Calculated properties

Q: What does r2SCAN give for a (11-20) slab of wurtzite MgS (P6_3mc) (18.1-Å-thick slab)?
A: The conduction band minimum below the vacuum level is 2.63 eV.